DFT results

Calculations on N on Si's site with added H near the interface of SiO2 on Si0.75Ge0.25(001) strained to Si (located in Si$_{0.75}$Ge$_{0.25}$, interface 1 at a distance of 8.1 Å) with HSE06 hybrid DFT (remark: one site in one model; the passivant doesn't stay bonded at the defect; not checked against measurements) yield a H binding energy (positive if bound) relative to interstitial H 8.3 Å into Si$_{0.75}$Ge$_{0.25}$, Fermi level at the Si$_{0.75}$Ge$_{0.25}$ VBM of 1.44 eV, an energy to release H into an interstitial site 8.3 Å into Si$_{0.75}$Ge$_{0.25}$, Fermi level mid-gap in Si$_{0.75}$Ge$_{0.25}$ of 2.04 eV and a hydrogen binding energy (> 0 if bound) relative to the interstitial 8.3 Å within Si$_{0.75}$Ge$_{0.25}$, E$_F$ at the CBM of Si$_{0.75}$Ge$_{0.25}$ of 1.19 eV.